Computed values

crystal; system; functional; remark; result
beta-silicon nitride; Ta interstitial, Δμi = 0 for all elements, relative to the elemental phases; rev-vdW-DF2 with HSE06 band edges; "a lower state may be missing; not checked against measurements"; "defect formation energy at mid-gap 6.03 eV; equilibrium charge state for a mid-gap Fermi level 1 e"
pair of neutral Pt and Bi atoms in vacuum; collision treated classically, repulsive wall only, lowest state found, as a function of relative translational energy; scalar-relativistic Hartree-Fock; not checked against measurements; "momentum-transfer cross section at 100 eV 6.24 Å²; momentum-transfer cross section at 300 eV 4.17 Å²; momentum-transfer cross section at 1000 eV 2.45 Å²; momentum-transfer cross section at 3000 eV 1.41 Å²"
gas-phase reaction CuCl(NCMe) → CuCl + MeCN; NCMe: acetonitrile; PBE0-D3(BJ); -; "interatomic distance from copper to the nitrogen atom of the leaving ligand in the reactant 1.811 angstrom; Σ(Wiberg-Mayer bond orders) to the leaving ligand 0.38; compliance-based force constant of the bond that breaks 211 N/m; Bader charge of the leaving ligand in the reactant 0.04 e; electronic dissociation energy to unrelaxed fragments 179 kJ mol⁻¹"
CH4 adsorbed on Al/Sc-terminated Al3Sc(111); -; optB88-vdW//rev-vdW-DF2; the same calculation in rev-vdW-DF2 missed its lab check on binding energies; "harmonic Gibbs free energy of adsorption at 10 Pa and 200 °C 0.65 eV; harmonic Gibbs free energy of adsorption at 10 Pa and 300 °C 0.82 eV; harmonic Gibbs free energy of adsorption at 10 Pa and 400 °C 0.98 eV"
a-In–Ga–Zn–O with cation ratio In:Ga:Zn = 4:1:1; Ga atom (bonded to 4 O at 1.82 to 1.92 Å), non-defective cell, melt-quench realization 3; r²SCAN; "such values missed their lab check; a learned potential made the glass"; "⁷¹Ga C_Q -13.5 MHz; quadrupole asymmetry parameter η 0.85"
N(CH3)2* on Si-terminated t-MoSi2(112); -; RPBE//rev-vdW-DF2; the same calculation in rev-vdW-DF2 missed its lab check; formation energy w.r.t. CH4(g) + NH3(g) + H2(g) 1.52 eV
amorphous SiO2 with 1.4 free OH per nm²; etch step (*O)3Si(OH) + HF(g) + H2O(g) → (*O)3SiF + H2O(g) + H2O(g) (HF replacing OH, with H2O as the proton's relay), at the Si that starts bonded to O at 1.62, O at 1.64, O at 1.64 and O at 1.66 Å, whose 1.62 Å bond breaks, 1.45 nm² cell; r2SCAN+rVV10; "this method missed its lab check on barriers; a lower adsorbed state, with the proton already passed, may exist; one patch of a glass that a learned potential made; one site of one small amorphous model; other bonds change too; the surface is metastable, as it has a lower form"; activation energy from the adsorbed state 0.69 eV
1,3-dimethylimidazol-2-ylidene adsorbed on bare Cu2O(111); molecular adsorbate, areal density 0.81 nm⁻²; r2SCAN+rVV10; at best metastable, as a reacted form is lower in r2SCAN+rVV10; adsorbate binding energy Eb (more negative = stronger binding) -2.69 eV